Simulation summary

[r2SCAN+rVV10] C16H20N8O8Zn (P-1): energy separation between the two highest valence bands = 0.08 eV